First-principles data

cesium cadmium telluride Cs$_2$Cd$_5$Te$_6$ [P$\bar{4}$m2] by r²SCAN+rVV10 -> formation energy -0.68 eV per atom
Li5 S1 Sb1 [I4$_1$md] by r²SCAN+rVV10 -> formation energy -0.97 eV per atom
Ba1 Cr1 O6 Si2 [I4/mmm] by r²SCAN+rVV10 -> formation energy -2.97 eV per atom
lithium chromium molybdenum fluoride Li$_3$Cr$_5$MoF$_{18}$ [P321] by r²SCAN+U -> formation energy -2.92 eV per atom
intermetallic FeBe$_4$Ga [F$\bar{4}$3m] by DFT (r2SCAN) -> formation energy -0.07 eV per atom
CsCuO2 [Cmcm] by DFT-PBE -> formation energy -1.00 eV per atom
La3Mn2Sb3O14 [R-3m] by r²SCAN+U -> formation energy -2.60 eV per atom
As2 Li3 P1 Y2 [R$\bar{3}$m] by r²SCAN+rVV10 -> formation energy -1.33 eV per atom
LiAuGa [Fmmm] by DFT (r2SCAN) -> formation energy -0.38 eV per atom
As3 Bi1 Si4 [P$\bar{3}$m1] by r²SCAN+rVV10 -> formation energy 0.02 eV per atom
V2O5 [C2/m] by r²SCAN+rVV10 -> formation energy -2.46 eV per atom [experiment: V2O5 (Pmmn): formation enthalpy -373 kcal/mol (298 K)]
Ca12Ni2Sn3 [I4/mmm] by DFT (r2SCAN) -> formation energy -0.38 eV per atom
zirconium tin nitride Zr$_2$SnN$_4$ [Fd$\bar{3}$m] by DFT (r2SCAN) -> formation energy -1.14 eV per atom
Ra2AcPaO6 [Fm-3m] by DFT (r2SCAN) -> formation energy -3.42 eV per atom
scheelite-type thorium germanate by DFT-PBE -> formation energy -2.74 eV per atom
intermetallic ScFe$_4$Al$_8$ [I4/mmm] by DFT (r2SCAN) -> formation energy -0.37 eV per atom
intermetallic EuNiIr [Cmcm] by DFT (r2SCAN) -> formation energy -0.39 eV per atom
NbN (niobium mononitride) [P6$_3$/mcm] by DFT-PBE -> formation energy -0.93 eV per atom [experiment: NbN (phase not stated): formation enthalpy -235.1 kJ/mol (298 K)]
lead tin fluoride PbSnF$_8$ [C2/c] by r²SCAN+rVV10 -> formation energy -2.35 eV per atom
iron niobium vanadium oxide FeNbVO$_6$ [P4$_2$nm] by r²SCAN+U -> formation energy -2.44 eV per atom
Cl1 Cu6 I5 [P3m1] by r²SCAN+rVV10 -> formation energy -0.23 eV per atom
Co1 Fe1 H2 O4 [Pm] by r²SCAN+U -> formation energy -1.30 eV per atom
lanthanum zirconium sulfide LaZr$_2$S$_4$ [P2/m] by DFT (r2SCAN) -> formation energy -2.02 eV per atom
scandium titanium oxide ScTiO$_3$ [R$\bar{3}$] by DFT (r2SCAN) -> formation energy -3.45 eV per atom